First-principles data

bare (100) face of TiN, reaction TiBr4 → TiBr3* + Br* at a full inhibitor layer of butanethiol (bound by BuSH → C4H9S* + ½ H2; 5.6 per nm²), less one molecule per cell,, surface cell area 1.78 nm², p = 10 Pa | transition-state theory on optB88-vdW//r2SCAN+rVV10 (remark: not checked against measurements; an unconfirmed saddle; other bonds change too; the inhibitors move aside, over an unknown barrier; the reference layer relaxed to a lower form; with estimated vibrations) | log10(k_rev/s⁻¹) at 400 °C: 4.5
clean tungsten (110) surface, reaction HfCp2Cl2 → Hf(C5H5)2Cl* + Cl* (HfCp2Cl2 = dichlorobis(cyclopentadienyl)hafnium) at a full inhibitor layer of butanethiol (bound by BuSH → C4H9S* + ½ H2; 6.1 per nm²), less one molecule per cell,, surface cell area 1.48 nm², p = 10 Pa | transition-state theory on r2SCAN+rVV10 (remark: not checked against measurements; a product has no bond to the surface, and might desorb; from a constrained structure, not a true saddle; its electronic state is in doubt; the reference layer relaxed to a lower form; with estimated vibrations) | log10(k_rev/s⁻¹) at 250 °C: 7.8